Simulation summary

According to GFN1-xTB (tight binding), SiSn in Pm3̄m (P = 2 GPa) has an enthalpy relative to the I-4m2 structure of 46.96 meV/atom.